[r²SCAN+rVV10 and r²SCAN] Sr2Mg2Sb3 (C2/m, No. 12): Frohlich constant for electrons = 0.711, electron-polaron binding energy Eb = 15 meV, electron effective mass including polaronic renormalisation = 0.51 mₑ, polaron-renormalised hole mass = 0.51 mₑ
[r²SCAN] Zr3CN2 (Immm, No. 71): rms vibrational amplitude of zirconium along a single axis at T = 0 K = 0.032 Å, rms vibrational amplitude of carbon along a single axis at T = 0 K = 0.051 Å, rms vibrational amplitude of nitrogen along a single axis at T = 0 K = 0.052 Å
[r²SCAN with HSE06 band edges] double perovskite Cs2NaScF6, O-on-F substitution (O_F), in the growth that favours it most: formation energy E_f of the defect with charge +1 for a Fermi level at the top of the valence band = -0.17 eV
[r²SCAN] NbSc on amorphous SiO2 (remark: a learned potential made the glass; the effective work function missed its lab check): W_sep (unrelaxed) = 3.149 J/m2